Simulation summary

Task: estimate the PBEsol result for NaRhSSe (R3m).
Answer: volume per atom 19 Å3/atom